First-principles data

With HSE06+D3, we obtain for CsSnI3 (space group Pnma) (remark: it relaxed far from the starting structure) a computed bandgap energy of 1.02 eV.
With r2SCANh, we obtain for pyrite-type nickel diselenide (space group Pa$\bar{3}$, #205) a computed bandgap energy of 1.55 eV.